Calculations on slip by 1/3[2-1-10] on (0001) in hexagonal CSi (space group No. 186) (4H polytype, in the shuffle set, with 2×10²⁰ free holes per cm³) with LDA on r2SCAN geometries (remark: not checked against measurements) yield an unstable stacking-fault energy, also relaxed sideways of 3710 mJ/m².
Calculations on slip by 1/2[1-10] on (111) in cubic Si (space group No. 227) (in the shuffle set, under 3% compressive strain along the plane's normal, counting the work against that constant stress) with PBEsol on r2SCAN geometries (remark: not checked against measurements) yield an unstable stacking-fault energy, also relaxed sideways of 1238 mJ/m².
Calculations on slip by 1/2[1-11] on (110) in cubic Nb (space group No. 229) (under 3% tensile strain along the plane's normal, counting the work against that constant stress) with RPBE on r2SCAN geometries (remark: not checked against measurements) yield a γus (normal relaxation only) of 549 mJ/m².
With PBEsol on r2SCAN geometries, we obtain for slip by [100] on (001) in cubic RhSi (space group No. 198) (between atomic planes 1.43 Å apart) (remark: not checked against measurements) a γus (normal relaxation only) of 1861 mJ/m².
Calculations on slip by 1/6[11-2] on (111) in InP (space group F-43m) (in the glide set, with 2×10²⁰ free holes per cm³) with LDA on r2SCAN geometries (remark: not checked against measurements) yield a γus (normal relaxation only) of 1115 mJ/m² and a generalized stacking fault energy (GSFE) at the end of the slip path, relaxed only normal to the fault plane of 22.1 mJ/m².
With LDA on r2SCAN geometries, we obtain for slip by 1/2[1-10] on (111) in cubic AlSb (space group No. 216) (in the shuffle set, under 2% tensile biaxial strain in the plane) (remark: not checked against measurements) a γus (normal relaxation only) of 899 mJ/m².
Calculations on slip by 1/3[1-100] on (0001) in Ru (space group P63/mmc) (under 2% compressive biaxial strain in the plane) with PBEsol on r2SCAN geometries (remark: not checked against measurements) yield a γus (normal relaxation only) of 1023 mJ/m² and a generalized stacking fault energy (GSFE) at the end of the slip path, relaxed only normal to the fault plane of 595 mJ/m².
Calculations on slip by 1/2[1-11] on (110) in RuAl (space group Pm-3m) (under 2% tensile biaxial strain in the plane) with r2SCAN (remark: not checked against measurements; this method probably overstates the magnetism) yield an unstable stacking-fault energy, also relaxed sideways of 994 mJ/m² and a normalized displacement at the GSFE curve maximum, with sideways relaxation also allowed of 0.48.